Simulation summary

a-InGaZnO4 at a low density of 4.75 g/cm³, O atom (bonded to 1 In and 3 Zn at 1.97 to 2.12 Å), no defects, quench #2 by HSE06 on r²SCAN geometries (remark: such values missed their lab check; a learned potential made the glass) -> ¹⁷O quadrupole coupling constant (C_Q) -2.44 MHz
amorphous oxide with a metal composition of In:Ga:Zn = 2:3:1, O atom (bonded to 1 In and 2 Ga at 1.84 to 2.16 Å), no defects, quench #2 by HSE06 on r²SCAN geometries (remark: such values missed their lab check; a learned potential made the glass) -> ¹⁷O quadrupole coupling constant (C_Q) 6.53 MHz
amorphous oxide with a metal composition of In:Ga:Zn = 2:1:1, O atom (bonded to 2 In and 1 Ga at 2.02 to 2.06 Å), no defects, quench #7 by r²SCAN (remark: such values missed their lab check; a learned potential made the glass) -> ¹⁷O quadrupole coupling constant (C_Q) 5.71 MHz, electric field gradient asymmetry parameter 0.46
amorphous oxide with a metal composition of In:Ga:Zn = 2:1:2, O atom (bonded to 1 In and 3 Zn; 1.97 Å from the defect) at interstitial H (charge -1; as a hydroxyl; nearest metals Ga at 2.3 Å, In at 2.4 Å, Zn at 2.7 Å, In at 2.7 Å and Zn at 2.8 Å) by HSE06 on r²SCAN geometries (remark: such values missed their lab check; a learned potential made the glass; it may ionize in a larger cell; metals trap two of the electrons, and in HSE06 such forms are almost never as stable as charge +1) -> ¹⁷O quadrupole coupling constant (C_Q) 2.89 MHz
amorphous In-Ga-Zn oxide (In:Ga:Zn = 1:2:1), O atom (bonded to 1 In, 1 Ga and 1 Zn at 1.81 to 2.15 Å), defect-free, quenched sample 4 by r²SCAN with semicore states (remark: such values missed their lab check; a learned potential made the glass; the sign means little, as η is near 1) -> ¹⁷O quadrupole coupling constant (C_Q) 4.43 MHz
amorphous In-Ga-Zn oxide (In:Ga:Zn = 3:2:1), O atom (bonded to 1 In and 2 Ga; 3.64 Å from the defect) at interstitial H (charge -1; as a hydroxyl; nearest metals Zn at 2.3 Å, Ga at 2.5 Å, In at 2.7 Å, In at 2.7 Å and In at 2.7 Å) by LAK on r²SCAN geometries (remark: such values missed their lab check; a learned potential made the glass; it may ionize in a larger cell; metals trap two of the electrons, and in HSE06 such forms are almost never as stable as charge +1; includes a lasting rearrangement of the glass) -> ¹⁷O quadrupole coupling constant (C_Q) 3.17 MHz
amorphous In-Ga-Zn oxide (In:Ga:Zn = 3:1:1), O atom (bonded to 3 In; 3.35 Å from the defect) at interstitial H (charge -1; as H on metal; nearest metals In at 2.0 Å, In at 2.0 Å, In at 2.8 Å, In at 2.9 Å and In at 3.0 Å) by LAK on r²SCAN geometries (remark: such values missed their lab check; a learned potential made the glass; usually not the lowest form at this charge; includes a lasting rearrangement of the glass) -> ¹⁷O quadrupole coupling constant (C_Q) 4.85 MHz
amorphous Ga-Zn mixed oxide with a molar Ga-to-Zn ratio of 1:1, O atom (bonded to 1 Ga and 3 Zn at 1.91 to 1.98 Å), no defects, quench #1 by r²SCAN (remark: such values missed their lab check; a learned potential made the glass) -> ¹⁷O quadrupole coupling constant (C_Q) 1.85 MHz, electric field gradient asymmetry parameter 0.18
amorphous In-Zn mixed oxide with a molar In-to-Zn ratio of 1:3, O atom (bonded to 4 Zn at 1.87 to 2.17 Å), no defects, quench #3 by r²SCAN with semicore states (remark: such values missed their lab check; a learned potential made the glass) -> ¹⁷O quadrupole coupling constant (C_Q) 1.89 MHz
amorphous In2O3, O atom (bonded to 3 In at 2.02 to 2.19 Å), defect-free, quenched sample 3 by LAK on r²SCAN geometries (remark: such values missed their lab check; a learned potential made the glass) -> ¹⁷O quadrupole coupling constant (C_Q) 4.63 MHz
amorphous In-Zn mixed oxide with a molar In-to-Zn ratio of 1:1, O atom (bonded to 1 In and 3 Zn; 2.80 Å from the defect) at interstitial H (charge -1; as a hydroxyl; nearest metals Zn at 2.3 Å, In at 2.5 Å, In at 2.6 Å, In at 2.8 Å and In at 2.8 Å) by LAK on r²SCAN geometries (remark: such values missed their lab check; a learned potential made the glass; metals trap two of the electrons, and in HSE06 such forms are almost never as stable as charge +1; includes a lasting rearrangement of the glass) -> ¹⁷O quadrupole coupling constant (C_Q) 2.03 MHz
amorphous oxide with a metal composition of In:Ga:Zn = 4:2:3, O atom (bonded to 1 In, 1 Ga and 1 Zn; 3.68 Å from the defect) at an O vacancy holding one H (charge +1; as H on metal; the missing O was bonded to 2 In and 1 Ga; nearest metals Ga at 1.6 Å, In at 2.1 Å, In at 2.9 Å, In at 3.1 Å and Ga at 3.2 Å) by r²SCAN (remark: such values missed their lab check; a learned potential made the glass) -> ¹⁷O quadrupole coupling constant (C_Q) 4.74 MHz, electric field gradient asymmetry parameter 0.40
amorphous In-Zn mixed oxide with a molar In-to-Zn ratio of 5:1, O atom (bonded to 3 In and 1 Zn at 1.95 to 2.43 Å), no defects, quench #1 by LAK on r²SCAN geometries (remark: such values missed their lab check; a learned potential made the glass) -> ¹⁷O quadrupole coupling constant (C_Q) 3.45 MHz
amorphous Ga-Zn mixed oxide with a molar Ga-to-Zn ratio of 2:1, O atom (bonded to 3 Ga; 3.05 Å from the defect) at an O vacancy (charge 0; the missing O was bonded to 2 Ga and 1 Zn; nearest metals Ga at 1.5 Å, Ga at 1.7 Å, Zn at 2.2 Å, Ga at 3.2 Å and Ga at 3.3 Å) by r²SCAN (remark: such values missed their lab check; a learned potential made the glass) -> ¹⁷O quadrupole coupling constant (C_Q) 5.27 MHz, electric field gradient asymmetry parameter 0.61
amorphous In-Zn mixed oxide with a molar In-to-Zn ratio of 1:5, O atom (bonded to 4 Zn; 3.89 Å from the defect) at interstitial H (charge -1; as H on metal; nearest metals Zn at 1.6 Å, Zn at 1.7 Å, Zn at 2.7 Å, Zn at 2.7 Å and Zn at 2.8 Å) by r²SCAN (remark: such values missed their lab check; a learned potential made the glass; usually not the lowest form at this charge) -> ¹⁷O quadrupole coupling constant (C_Q) 2.61 MHz, electric field gradient asymmetry parameter 0.61
amorphous Ga-Zn mixed oxide with a molar Ga-to-Zn ratio of 1:5, O atom (bonded to 1 Ga and 2 Zn; 3.63 Å from the defect) at interstitial H (charge -1; as H on metal; nearest metals Zn at 1.6 Å, Zn at 1.8 Å, Zn at 1.9 Å, Zn at 3.3 Å and Zn at 3.4 Å) by r²SCAN (remark: such values missed their lab check; a learned potential made the glass; usually not the lowest form at this charge; the sign means little, as η is near 1) -> ¹⁷O quadrupole coupling constant (C_Q) -5.14 MHz, electric field gradient asymmetry parameter 0.92
amorphous oxide with a metal composition of In:Ga:Zn = 1:4:1, O atom (bonded to 2 Ga and 1 Zn; 2.93 Å from the defect) at an O vacancy holding one H (charge +1; as H on metal; the missing O was bonded to 3 Ga; nearest metals Ga at 1.8 Å, Ga at 2.3 Å, Ga at 2.8 Å, Ga at 3.0 Å and Ga at 3.1 Å) by LAK on r²SCAN geometries (remark: such values missed their lab check; a learned potential made the glass) -> ¹⁷O quadrupole coupling constant (C_Q) 3.64 MHz
amorphous oxide with a metal composition of In:Ga:Zn = 5:1:6, O atom (bonded to 1 In, 1 Ga and 1 Zn; 2.79 Å from the defect) at an O vacancy (charge +2; the missing O was bonded to 1 In, 1 Ga and 2 Zn; nearest metals In at 2.2 Å, Zn at 2.6 Å, Zn at 2.8 Å, Ga at 2.9 Å and Zn at 3.0 Å) by HSE06 on r²SCAN geometries (remark: such values missed their lab check; a learned potential made the glass; the structure isn't a minimum in HSE06) -> ¹⁷O quadrupole coupling constant (C_Q) 3.17 MHz
Ga2O3 in the amorphous phase, O atom (bonded to 3 Ga at 1.86 to 1.89 Å), no defects, quench #4 by HSE06 on r²SCAN geometries (remark: such values missed their lab check; a learned potential made the glass) -> ¹⁷O quadrupole coupling constant (C_Q) 5.87 MHz
amorphous oxide with a metal composition of In:Ga:Zn = 1:3:6, O atom (bonded to 1 Ga and 3 Zn; 3.55 Å from the defect) at an O vacancy (charge +2; the missing O was bonded to 1 In and 3 Zn; nearest metals Zn at 2.2 Å, In at 2.4 Å, Zn at 2.8 Å, Ga at 3.0 Å and Zn at 3.0 Å) by r²SCAN (remark: such values missed their lab check; a learned potential made the glass) -> ¹⁷O quadrupole coupling constant (C_Q) 2.18 MHz, electric field gradient asymmetry parameter 0.49
amorphous oxide with a metal composition of In:Ga:Zn = 4:1:1, O atom (bonded to 3 In; 2.56 Å from the defect) at interstitial H (charge +1; as a hydroxyl; nearest metals In at 2.6 Å, Zn at 2.6 Å, In at 2.7 Å, In at 2.8 Å and Ga at 3.2 Å) by r²SCAN (remark: such values missed their lab check; a learned potential made the glass; the sign means little, as η is near 1) -> ¹⁷O quadrupole coupling constant (C_Q) 5.53 MHz, electric field gradient asymmetry parameter 0.91
amorphous In-Ga oxide (In:Ga = 1:2), O atom (bonded to 2 Ga; to 1 In and 2 Ga without the defect; 1.75 Å from the defect) at interstitial H (charge -1; as a hydroxyl; nearest metals In at 2.6 Å, In at 2.8 Å, Ga at 2.9 Å, Ga at 3.0 Å and Ga at 3.4 Å) by LAK on r²SCAN geometries (remark: such values missed their lab check; a learned potential made the glass; metals trap two of the electrons, and in HSE06 such forms are almost never as stable as charge +1) -> ¹⁷O quadrupole coupling constant (C_Q) 3.93 MHz
amorphous In-Ga mixed oxide with a molar In-to-Ga ratio of 2:1, O atom (bonded to 2 In and 1 Ga; 3.57 Å from the defect) at an O vacancy (charge 0; the missing O was bonded to 1 In and 2 Ga; nearest metals In at 1.7 Å, Ga at 1.8 Å, Ga at 2.5 Å, Ga at 3.3 Å and In at 3.4 Å) by r²SCAN (remark: such values missed their lab check; a learned potential made the glass; includes a lasting rearrangement of the glass) -> ¹⁷O quadrupole coupling constant (C_Q) -5.37 MHz, electric field gradient asymmetry parameter 0.70
amorphous oxide with a metal composition of In:Ga:Zn = 1:1:2, O atom (bonded to 3 In; 3.28 Å from the defect) at an O vacancy holding two H (charge +2; as one H on metal and a hydroxyl; the missing O was bonded to 3 In and 1 Zn; nearest metals Zn at 1.9 Å, In at 2.0 Å, In at 2.3 Å, In at 2.9 Å and Zn at 3.7 Å) by r²SCAN (remark: such values missed their lab check; a learned potential made the glass) -> ¹⁷O quadrupole coupling constant (C_Q) 3.15 MHz, electric field gradient asymmetry parameter 0.53